kesterite CZGeS (I-4), In-for-Zn substitution, 1-in-4 replacement
functional: DFT (LDA)
remark: doubtful: it includes the strain energy of another functional's geometry
ΔE_sub: 1.12 eV

MoFe4 (I4/m)
functional: DFT-PBEsol
calculated bandgap energy: 0.00 eV